Formula; Symmetry; System; Method; Remark; Result
interstitial B at the coincidence interface of B20 CoSi(001) with Ta-terminated WC-type TaN(0001); -; most stable site, one solute atom per 1.54 nm², matched at 8:21 surface cells, rotated by 0°, TaN strained by -0.5% and -1.5%; DFT (r2SCAN); "an idealized interface, with no sites tried inside the TaN; r2SCAN probably overstates its magnetism; the host has moments that may be an artifact; the interface was relaxed in a higher electronic state"; "shortest B-Si distance from the solute 1.94 Å; shortest B-Co distance from the solute 2.08 Å; shortest B-Ta distance from the solute 2.21 Å; Bader charge of the B solute -1.69 e; Voronoi volume of the B solute 9.2 Å³"
amorphous In-Ga-Zn oxide (In:Ga:Zn = 10:1:1); -; "In atom (neighbours O at 2.19, 2.23, 2.23, 2.29 and 2.42 Å; H at 1.78 Å; nearest metal Zn at 2.94 Å; 1.78 Å from the defect) at an O vacancy holding one H (charge -1; as H on metal; the missing O was bonded to 4 In; nearest metals In at 1.7 Å, In at 1.9 Å, In at 2.6 Å, In at 2.6 Å and In at 4.0 Å)"; r2SCAN ΔSCF; "not checked against measurements; a learned potential made the glass; it may ionize in a larger cell; metals trap two of the electrons, and in HSE06 such forms are almost never as stable as charge +1; without the cell's charged background, about 0.2 eV higher per unit of positive charge"; core-level In 3d binding-energy shift (relative to its element's mean in the defect-free film) -0.01 eV
Zr lattice diffusion in face-centred cubic Al; -; -; DFT (r2SCAN); this method missed its lab check; "energy of the substitutional Zr above the most stable state of Zr there 0.00 eV; energy of the pair of substitutional Zr and a vacancy on Al sites above the most stable state of Zr there 0.60 eV"
Nb; Im-3m; Cl trapped at a vacancy, Cl next to 5 Nb; DFT (r2SCAN); -; "shortest Cl-Nb distance 2.56 Å; distance of Cl from the nearest ideal Nb site (a vacated one) 0.82 Å"